Calculated properties

Al3Hf (I4/mmm), 0.2 at.% excess Hf, D022 structure
functional: PBEsol + transition-state theory with r2SCAN vibrations
remark: the same calculation in r2SCAN missed its lab check on diffusion in compounds; a lower path may exist
local Arrhenius slope −k_B ∂ln D/∂(1/T) at 300 °C for net-transport, non-tracer D of Al along c: 2.73 eV
lg D of Al parallel to c at 100 °C, mass-transport diffusivity rather than tracer diffusivity, D in cm² s⁻¹: -37.6
lg D of Al parallel to c at 300 °C, mass-transport diffusivity rather than tracer diffusivity, D in cm² s⁻¹: -24.8
lg D of Al parallel to c at 400 °C, mass-transport diffusivity rather than tracer diffusivity, D in cm² s⁻¹: -21.2